Calculated properties

r2SCAN+rVV10//rev-vdW-DF2 gives the surface step Co(CH2CHCH2)(CO)3(ads) → Co(CH2CHCH2)(CO)2(ads) + CO(ads) on Co/Si-terminated CoSi(100) with a preadsorbed CH2CHCH2 coverage of 2.6 nm⁻² (slab area 1.56 × 10⁻¹⁴ cm² per cell) (remark: the same calculation in rev-vdW-DF2 missed its lab check on clean surfaces' barriers; the barrier may be too high, as the path starts above the reactants' lowest state; the slab's lower magnetic state isn't used; the clean surface's value is doubtful) a TS energy shift, covered minus clean surface, gas-referenced of 1.04 eV. rev-vdW-DF2 predicts that the surface reaction CH3CH2I_ads → CH3CHI_ads + H_ads on Mo(110) with 10.7 × 10¹⁴ cm⁻² of preadsorbed O (slab area 1.12 × 10⁻¹⁴ cm² per cell) (remark: this method missed its lab check on clean surfaces' barriers; the layer has a lower arrangement that the search missed; the layer rearranges into a higher form than its reference, and a lower one may exist; the clean surface's value is doubtful; further bonds break past the saddle) has a TS energy shift, covered minus clean surface, gas-referenced of 1.00 eV. optB88-vdW//rev-vdW-DF2 predicts that the reaction Pt(CH3)3(Cp)* → Pt(cyclo[CCHCHCHCH])(CH3)3* + H* on Si-terminated PtSi(011) (axes b < a < c) precovered with 5.7 I per nm² (1.58 nm² cell) (remark: the same calculation in rev-vdW-DF2 missed its lab check on clean surfaces' barriers; the layer rearranges into a higher form than its reference, and a lower one may exist; it binds differently on the clean surface) has a TS energy shift, covered minus clean surface, gas-referenced of 1.54 eV. RPBE//rev-vdW-DF2 gives the reaction Ru(CH2CHCHCH2)(PhEt)* + O* → Ru(CH2CHCHCH)(PhEt)* + OH* on Ru(10-15) precovered with 5.9 O per nm² (1.69 nm² cell, PhEt: ethylbenzene) (remark: the layer rearranges into a higher form than its reference, and a lower one may exist; the search may have missed a lower arrangement of the layer; the clean surface's cell may differ in width) a TS energy shift, covered minus clean surface, gas-referenced of 1.54 eV. optB88-vdW//rev-vdW-DF2 predicts that the reaction Ir(CH2CHCHCH2)(Cp)* → Ir(CH2CHCCH2)(Cp)* + H* on Ir(211) precovered with 7.7 NH per nm² (slab area 1.82 × 10⁻¹⁴ cm² per cell) (remark: the same calculation in rev-vdW-DF2 missed its lab check on clean surfaces' barriers; the barrier may be too high, as the path starts above the reactants' lowest state; the clean surface was searched harder than the layer; it binds differently on the clean surface) has a TS energy shift, covered minus clean surface, gas-referenced of 3.23 eV. RPBE//rev-vdW-DF2 gives SiH3CH3* → SiH2CH3* + H* on I-precovered, Si-terminated Mo3Si(110) (5.9 I/nm²) (slab area 1.35 × 10⁻¹⁴ cm² per cell) (remark: the layer rearranges into a higher form than its reference, and a lower one may exist; getting through the layer probably has a higher barrier; it binds differently on the clean surface) a TS energy shift, covered minus clean surface, gas-referenced of 1.71 eV. RPBE//rev-vdW-DF2 gives CH3OH* → CH2OH* + H* on Rh(211) with 1.7 hfac ligands per nm² preadsorbed (1.78 nm² cell, hfac: hexafluoroacetylacetonate) (remark: the layer has a lower arrangement that the search missed; the layer rearranges into a higher form than its reference, and a lower one may exist; the search may have missed a lower arrangement of the layer; the clean surface's cell may differ in width) a TS energy shift, covered minus clean surface, gas-referenced of 0.34 eV. r2SCAN+rVV10//rev-vdW-DF2 predicts that the reaction Si2Cl6* → SiCl2SiCl3* + Cl* on Si-terminated NbSi2(10-12) precovered with 3.9 CH3O per nm² (1.53 nm² cell) (remark: the same calculation in rev-vdW-DF2 missed its lab check on clean surfaces' barriers; the layer rearranges into a higher form than its reference, and a lower one may exist; it binds differently on the clean surface) has a TS energy shift, covered minus clean surface, gas-referenced of 0.06 eV.